We ran r2SCAN+rVV10 on the reaction Zr* + 4 F* + 3 SiCl4(g) → Zr vacancy + ZrFCl3(g) + 3 SiFCl3(g) at a top Zr atom (originally bonded to 6 F) on beta-ZrF4 (100) (1.54 nm² supercell) (remark: this method missed its lab check on which materials etch) and found that its overall reaction energy per removed atom is 2.41 eV.
We ran r2SCAN+rVV10 on the reaction Al* + 3 F* + 2 SiCl4(g) → Al vacancy + AlFCl2(g) + 2 SiFCl3(g) at a top Al atom (originally bonded to 3 O and 3 F) on fluorinated α-Al2O3(0001) with 15.3 F/nm² (1.37 nm² supercell) (remark: this method missed its lab check on which materials etch) and found that its overall reaction energy per removed atom is 4.21 eV.
When the etch reaction AlF3(s) + HI(g) → AlF2I(g) + HF(g) of bulk crystalline AlF3 (space group R-3c) is calculated with r2SCAN+rVV10, the overall reaction energy per removed atom is 3.75 eV.
When the reaction Hf* + 4 F* + 2 SiH4(g) → Hf vacancy + HfH2F2(g) + 2 SiH3F(g) at a top Hf atom (originally bonded to 5 F and 1 O) on amorphous HfO2 with 6.7 F per nm² (1.19 nm² cell) is calculated with rev-vdW-DF2//r2SCAN+rVV10 (remark: r2SCAN+rVV10 missed its lab check on which materials etch; one patch of a glass that a learned potential made; the surface is metastable, as it has a lower form), the overall reaction energy per removed atom is 5.58 eV.
When the etch reaction HfF4(s) + iPrOH(g) → HfF3(OiPr)(g) + HF(g) of bulk crystalline HfF4 (space group C2/c) is calculated with ωB97M-V//r2SCAN+rVV10 (remark: only r2SCAN+rVV10 has a lab check's verdict), the overall reaction energy per removed atom is 3.08 eV.
We ran r2SCAN+rVV10 on the etch reaction ZnO(s) + 2 Htfac(g) → Zn(tfac)2(g) + H2O(g) (tfac = trifluoroacetylacetonate) of bulk crystalline ZnO (space group P63mc) and found that its overall reaction energy per removed atom is 0.28 eV.
We ran HSE06-D3(BJ)//r2SCAN+rVV10 on the reaction Zr* + 4 F* + 4 H2(g) → Zr vacancy + ZrH4(g) + 4 HF(g) at a top Zr atom (originally bonded to already come out onto the surface, 6.4 Å from its site, and has 6 F) on fluorinated monoclinic ZrO2(-111), with 18.0 F per nm² (in a rebuilt form of the surface, 1.33 nm² cell) (remark: r2SCAN+rVV10 missed its lab check on which materials etch; the surface has many rebuilt forms, and lower ones may exist; the surface is metastable, as it has a lower form) and found that its overall reaction energy per removed atom is 11.40 eV.
When the reaction Ga* + 3 F* + SiCl4(g) → Ga vacancy + GaF2Cl(g) + SiFCl3(g) at a top Ga atom (originally bonded to 5 F) on amorphous GaF3 (1.39 nm² cell) is calculated with ωB97M-V//r2SCAN+rVV10 (remark: r2SCAN+rVV10 missed its lab check on which materials etch; one site of one small amorphous model), the overall reaction energy per removed atom is 2.03 eV.